- Ba<sub>2</sub>CuGa (space group R3m, rhombohedral): r²SCAN+rVV10 EFG tensor eigenvalue V<sub>zz</sub> for Cu 6.24 ×10²¹ V/m², asymmetry parameter of the electric field gradient at Cu 0.00, magnitude of the Cu quadrupole coupling constant 33.2 MHz, highest NQR transition frequency for Cu 16.6 MHz, EFG tensor eigenvalue V<sub>zz</sub> for Ga 0.87 ×10²¹ V/m², asymmetry parameter of the electric field gradient at Ga 0.00
- BaRh<sub>2</sub>Ga<sub>2</sub> (space group I4/mmm, tetragonal): r²SCAN EFG tensor eigenvalue V<sub>zz</sub> for Ba -15.2 ×10²¹ V/m², asymmetry parameter of the electric field gradient at Ba 0.00, magnitude of the Ba quadrupole coupling constant 86.6 MHz, highest NQR transition frequency for Ba 43.3 MHz, EFG tensor eigenvalue V<sub>zz</sub> for Rh 6.38 ×10²¹ V/m², asymmetry parameter of the electric field gradient at Rh 0.00
- CoFe<sub>2</sub>PaO<sub>6</sub> (space group Pc, monoclinic): r²SCAN+U EFG tensor eigenvalue V<sub>zz</sub> for Co 8.34 ×10²¹ V/m², asymmetry parameter of the electric field gradient at Co 0.58, magnitude of the Co quadrupole coupling constant 84.7 MHz, highest NQR transition frequency for Co 17.5 MHz
- ZrWMo (space group Imma, orthorhombic): r²SCAN EFG tensor eigenvalue V<sub>zz</sub> for Zr 0.64 ×10²¹ V/m², asymmetry parameter of the electric field gradient at Zr 0.97, magnitude of the Zr quadrupole coupling constant 2.72 MHz, highest NQR transition frequency for Zr 0.723 MHz, EFG tensor eigenvalue V<sub>zz</sub> for W -6.79 ×10²¹ V/m², asymmetry parameter of the electric field gradient at W 0.20
- NaMo(SO<sub>4</sub>)<sub>2</sub> (space group P-3, trigonal): r²SCAN+U EFG tensor eigenvalue V<sub>zz</sub> for Na 0.50 ×10²¹ V/m², asymmetry parameter of the electric field gradient at Na 0.00, magnitude of the Na quadrupole coupling constant 1.25 MHz, highest NQR transition frequency for Na 0.626 MHz, EFG tensor eigenvalue V<sub>zz</sub> for Mo -3.50 ×10²¹ V/m², asymmetry parameter of the electric field gradient at Mo 0.00
- Y6CP2 (space group P21/c): r²SCAN EFG tensor eigenvalue V<sub>zz</sub> for C -0.47 ×10²¹ V/m², asymmetry parameter of the electric field gradient at C 0.94, EFG tensor eigenvalue V<sub>zz</sub> for P -2.37 ×10²¹ V/m², asymmetry parameter of the electric field gradient at P 0.72
- BaCu<sub>2</sub>InS<sub>4</sub> (space group I-42m, tetragonal): r²SCAN EFG tensor eigenvalue V<sub>zz</sub> for Ba -3.31 ×10²¹ V/m², asymmetry parameter of the electric field gradient at Ba 0.00, magnitude of the Ba quadrupole coupling constant 18.9 MHz, highest NQR transition frequency for Ba 9.46 MHz, EFG tensor eigenvalue V<sub>zz</sub> for Cu 2.12 ×10²¹ V/m², asymmetry parameter of the electric field gradient at Cu 0.00
- Ba<sub>2</sub>Pd<sub>4</sub>GaGe<sub>3</sub> (space group P-4m2, tetragonal): r²SCAN EFG tensor eigenvalue V<sub>zz</sub> for Ba 2.25 ×10²¹ V/m², asymmetry parameter of the electric field gradient at Ba 0.45, magnitude of the Ba quadrupole coupling constant 12.8 MHz, highest NQR transition frequency for Ba 6.62 MHz, EFG tensor eigenvalue V<sub>zz</sub> for Ga -0.76 ×10²¹ V/m², asymmetry parameter of the electric field gradient at Ga 0.00
- MgRh<sub>2</sub>Zn<sub>2</sub> (space group C2/m, monoclinic): r²SCAN EFG tensor eigenvalue V<sub>zz</sub> for Mg 1.69 ×10²¹ V/m², asymmetry parameter of the electric field gradient at Mg 0.71, magnitude of the Mg quadrupole coupling constant 8.12 MHz, highest NQR transition frequency for Mg 2.25 MHz, EFG tensor eigenvalue V<sub>zz</sub> for Rh 2.03 ×10²¹ V/m², asymmetry parameter of the electric field gradient at Rh 0.51
- Ag<sub>2</sub>Au<sub>3</sub>In<sub>2</sub> (space group C2/m, monoclinic): r²SCAN EFG tensor eigenvalue V<sub>zz</sub> for Ag -2.67 ×10²¹ V/m², asymmetry parameter of the electric field gradient at Ag 0.49, EFG tensor eigenvalue V<sub>zz</sub> for In 3.23 ×10²¹ V/m², asymmetry parameter of the electric field gradient at In 0.13, magnitude of the In quadrupole coupling constant 60.2 MHz, highest NQR transition frequency for In 10.0 MHz
- KHSO<sub>5</sub>·H<sub>2</sub>O (space group C2/c, monoclinic): r²SCAN+rVV10 EFG tensor eigenvalue V<sub>zz</sub> for K 0.71 ×10²¹ V/m², asymmetry parameter of the electric field gradient at K 0.28, magnitude of the K quadrupole coupling constant 1.03 MHz, highest NQR transition frequency for K 0.522 MHz, EFG tensor eigenvalue V<sub>zz</sub> for S 6.08 ×10²¹ V/m², asymmetry parameter of the electric field gradient at S 0.16
- RaNiIO<sub>6</sub> (space group P312, trigonal): r²SCAN EFG tensor eigenvalue V<sub>zz</sub> for Ra -43.2 ×10²¹ V/m², asymmetry parameter of the electric field gradient at Ra 0.08, EFG tensor eigenvalue V<sub>zz</sub> for Ni -8.02 ×10²¹ V/m², asymmetry parameter of the electric field gradient at Ni 0.19, magnitude of the Ni quadrupole coupling constant 31.4 MHz, highest NQR transition frequency for Ni 15.8 MHz
- Ba<sub>2</sub>MgBr<sub>6</sub> (space group P2<sub>1</sub>/c, monoclinic): r²SCAN+rVV10 EFG tensor eigenvalue V<sub>zz</sub> for Ba -3.40 ×10²¹ V/m², asymmetry parameter of the electric field gradient at Ba 0.94, magnitude of the Ba quadrupole coupling constant 19.4 MHz, highest NQR transition frequency for Ba 11.0 MHz, EFG tensor eigenvalue V<sub>zz</sub> for Mg 0.66 ×10²¹ V/m², asymmetry parameter of the electric field gradient at Mg 0.91
- VC<sub>10</sub>N<sub>2</sub>H<sub>8</sub>F<sub>3</sub> (space group I222, orthorhombic): r²SCAN+rVV10 EFG tensor eigenvalue V<sub>zz</sub> for N -6.83 ×10²¹ V/m², asymmetry parameter of the electric field gradient at N 0.18, magnitude of the N quadrupole coupling constant 3.37 MHz, highest NQR transition frequency for N 2.68 MHz, EFG tensor eigenvalue V<sub>zz</sub> for V 10.3 ×10²¹ V/m², asymmetry parameter of the electric field gradient at V 0.94
- SrAgCoF<sub>6</sub> (space group P4<sub>2</sub>nm, tetragonal): r²SCAN+U EFG tensor eigenvalue V<sub>zz</sub> for Ag -4.07 ×10²¹ V/m², asymmetry parameter of the electric field gradient at Ag 0.72, EFG tensor eigenvalue V<sub>zz</sub> for Sr 5.34 ×10²¹ V/m², asymmetry parameter of the electric field gradient at Sr 0.55, magnitude of the Sr quadrupole coupling constant 39.4 MHz, highest NQR transition frequency for Sr 6.40 MHz
- TbPtSn (space group P-62m, hexagonal): r²SCAN EFG tensor eigenvalue V<sub>zz</sub> for Sn 8.07 ×10²¹ V/m², asymmetry parameter of the electric field gradient at Sn 0.53
- Cs<sub>2</sub>RbPuF<sub>6</sub> (space group Fm-3m, cubic): r²SCAN+U EFG tensor eigenvalue V<sub>zz</sub> for Cs 0.21 ×10²¹ V/m², asymmetry parameter of the electric field gradient at Cs 0.00, magnitude of the Cs quadrupole coupling constant 0.017 MHz, highest NQR transition frequency for Cs 0.004 MHz, EFG tensor eigenvalue V<sub>zz</sub> for Rb -0.29 ×10²¹ V/m², asymmetry parameter of the electric field gradient at Rb 0.00
- Sc<sub>2</sub>HfZr<sub>4</sub>Ti (space group P4/mmm, tetragonal): r²SCAN EFG tensor eigenvalue V<sub>zz</sub> for Hf -3.28 ×10²¹ V/m², asymmetry parameter of the electric field gradient at Hf 0.22, magnitude of the Hf quadrupole coupling constant 267 MHz, highest NQR transition frequency for Hf 57.0 MHz, EFG tensor eigenvalue V<sub>zz</sub> for Zr 1.12 ×10²¹ V/m², asymmetry parameter of the electric field gradient at Zr 1
- K2SrCdBiSb (space group Pmc21): r²SCAN+rVV10 EFG tensor eigenvalue V<sub>zz</sub> for Bi -46.4 ×10²¹ V/m², asymmetry parameter of the electric field gradient at Bi 0.94, magnitude of the Bi quadrupole coupling constant 473 MHz, highest NQR transition frequency for Bi 72.9 MHz, EFG tensor eigenvalue V<sub>zz</sub> for Sb -19.9 ×10²¹ V/m², asymmetry parameter of the electric field gradient at Sb 0.82
- Ba<sub>5</sub>La<sub>3</sub>S<sub>8</sub> (space group R-3m, rhombohedral): r²SCAN+rVV10 EFG tensor eigenvalue V<sub>zz</sub> for La 2.66 ×10²¹ V/m², asymmetry parameter of the electric field gradient at La 0.78, magnitude of the La quadrupole coupling constant 13.2 MHz, highest NQR transition frequency for La 2.65 MHz
- triclinic C11H8CdClN3S (space group #2): r²SCAN+rVV10 EFG tensor eigenvalue V<sub>zz</sub> for Cd -4.07 ×10²¹ V/m², asymmetry parameter of the electric field gradient at Cd 0.93, EFG tensor eigenvalue V<sub>zz</sub> for S 21.3 ×10²¹ V/m², asymmetry parameter of the electric field gradient at S 0.22, magnitude of the S quadrupole coupling constant 35.7 MHz, highest NQR transition frequency for S 18.0 MHz
- Hf<sub>2</sub>Co<sub>2</sub>Ir<sub>2</sub>ZnAl (space group P-4m2, tetragonal): r²SCAN EFG tensor eigenvalue V<sub>zz</sub> for Co 0.46 ×10²¹ V/m², asymmetry parameter of the electric field gradient at Co 0.94, magnitude of the Co quadrupole coupling constant 4.65 MHz, highest NQR transition frequency for Co 0.902 MHz, EFG tensor eigenvalue V<sub>zz</sub> for Zn -0.20 ×10²¹ V/m², asymmetry parameter of the electric field gradient at Zn 0.93
- Nb<sub>2</sub>WSe<sub>2</sub>S<sub>4</sub> (space group Cm, monoclinic): r²SCAN+rVV10 EFG tensor eigenvalue V<sub>zz</sub> for W -17.6 ×10²¹ V/m², asymmetry parameter of the electric field gradient at W 0.01
- Gd<sub>3</sub>MgAlS<sub>7</sub> (space group P6<sub>3</sub>, hexagonal): r²SCAN EFG tensor eigenvalue V<sub>zz</sub> for Gd -11.2 ×10²¹ V/m², asymmetry parameter of the electric field gradient at Gd 0.25, magnitude of the Gd quadrupole coupling constant 343 MHz, highest NQR transition frequency for Gd 173 MHz, EFG tensor eigenvalue V<sub>zz</sub> for Mg -0.093 ×10²¹ V/m², asymmetry parameter of the electric field gradient at Mg 0.01
- RhNb<sub>3</sub>S<sub>6</sub> (space group P6<sub>3</sub>22, hexagonal): r²SCAN EFG tensor eigenvalue V<sub>zz</sub> for Rh -1.35 ×10²¹ V/m², asymmetry parameter of the electric field gradient at Rh 0.00, EFG tensor eigenvalue V<sub>zz</sub> for S 6.69 ×10²¹ V/m², asymmetry parameter of the electric field gradient at S 0.24, magnitude of the S quadrupole coupling constant 11.2 MHz, highest NQR transition frequency for S 5.67 MHz
- KPaBr<sub>5</sub> (space group C2/c, monoclinic): r²SCAN+rVV10 EFG tensor eigenvalue V<sub>zz</sub> for K -0.93 ×10²¹ V/m², asymmetry parameter of the electric field gradient at K 0.38, magnitude of the K quadrupole coupling constant 1.35 MHz, highest NQR transition frequency for K 0.691 MHz
- Ni<sub>4</sub>Ge<sub>3</sub>Si (space group P2<sub>1</sub>/m, monoclinic): r²SCAN EFG tensor eigenvalue V<sub>zz</sub> for Si 2.40 ×10²¹ V/m², asymmetry parameter of the electric field gradient at Si 0.93
- Zr<sub>2</sub>AuIn (space group I4/mmm, tetragonal): r²SCAN EFG tensor eigenvalue V<sub>zz</sub> for Zr 2.69 ×10²¹ V/m², asymmetry parameter of the electric field gradient at Zr 0.05, magnitude of the Zr quadrupole coupling constant 11.4 MHz, highest NQR transition frequency for Zr 3.43 MHz, EFG tensor eigenvalue V<sub>zz</sub> for In -16.7 ×10²¹ V/m², asymmetry parameter of the electric field gradient at In 0.00
- K5NaO2Se (space group P4/mmm): r²SCAN+rVV10 EFG tensor eigenvalue V<sub>zz</sub> for Na -6.15 ×10²¹ V/m², asymmetry parameter of the electric field gradient at Na 0.00, magnitude of the Na quadrupole coupling constant 15.5 MHz, highest NQR transition frequency for Na 7.73 MHz, EFG tensor eigenvalue V<sub>zz</sub> for O 1.56 ×10²¹ V/m², asymmetry parameter of the electric field gradient at O 0.00
- Cs<sub>3</sub>NaNp<sub>3</sub>S<sub>8</sub> (space group R-3m, rhombohedral): r²SCAN+rVV10 EFG tensor eigenvalue V<sub>zz</sub> for Cs -13.3 ×10²¹ V/m², asymmetry parameter of the electric field gradient at Cs 0.72, magnitude of the Cs quadrupole coupling constant 1.10 MHz, highest NQR transition frequency for Cs 0.223 MHz, EFG tensor eigenvalue V<sub>zz</sub> for Na 0.43 ×10²¹ V/m², asymmetry parameter of the electric field gradient at Na 0.01
- SrAg<sub>2</sub>PbCl<sub>6</sub> (space group R-3, rhombohedral): r²SCAN+rVV10 EFG tensor eigenvalue V<sub>zz</sub> for Pb -6.11 ×10²¹ V/m², asymmetry parameter of the electric field gradient at Pb 0.00, EFG tensor eigenvalue V<sub>zz</sub> for Cl 5.14 ×10²¹ V/m², asymmetry parameter of the electric field gradient at Cl 0.06, magnitude of the Cl quadrupole coupling constant 10.2 MHz, highest NQR transition frequency for Cl 5.08 MHz
- Li<sub>4</sub>Pt<sub>2</sub>CdZn (space group P-4m2, tetragonal): r²SCAN EFG tensor eigenvalue V<sub>zz</sub> for Cd -2.34 ×10²¹ V/m², asymmetry parameter of the electric field gradient at Cd 0.00, EFG tensor eigenvalue V<sub>zz</sub> for Zn 0.35 ×10²¹ V/m², asymmetry parameter of the electric field gradient at Zn 0.00, magnitude of the Zn quadrupole coupling constant 1.02 MHz, highest NQR transition frequency for Zn 0.306 MHz